Computed values

Within RPBE, the Σ51 (117)[1-10] symmetric tilt grain boundary in bcc Mo (remark: not checked against measurements) is found to have a work of separation of 4.08 J/m^2.